DFT results

1. ordered Al2CSe0.5S0.5 in I-4: r2SCAN meta-GGA calculated energy band gap 1.87 eV
2. Cu1 Li1 Pd1 in P4mm: r2SCAN meta-GGA calculated energy band gap 0.00 eV
3. Ag18 Fe1 N6 O18 Se5 in P3: HSE06 hybrid DFT calculated energy band gap 1.58 eV
4. Mn1 Se36 W17 in Amm2: HSE06+D3 calculated energy band gap 0.57 eV
5. F56 I8 Sn1 Xe7 in C2/m: HSE06 hybrid DFT calculated energy band gap 3.62 eV
6. Ga2 Mg2 N4 Sr1 in Cm: G0W0 with spin-orbit coupling calculated energy band gap 3.33 eV
7. 2H-SiC in P63mc: evGW0 calculated energy band gap 3.58 eV; vs experiment: band gap 3.3 eV (2H, 298 K, indirect, approximate)
8. ordered ZnTe0.8Se0.2 in P3m1: HSE06 hybrid DFT calculated energy band gap 1.50 eV
9. SrSn2Br6 in C2/m: G0W0 with spin-orbit coupling calculated energy band gap 4.24 eV
10. Se1 Si1 in Pnma: QSGW calculated energy band gap 0.80 eV
11. Ba1 O3 Sr2 in P-3m1: HSE06 hybrid DFT calculated energy band gap 4.17 eV
12. InGe2Bi in I-42d: r²SCAN+rVV10 calculated energy band gap 0.00 eV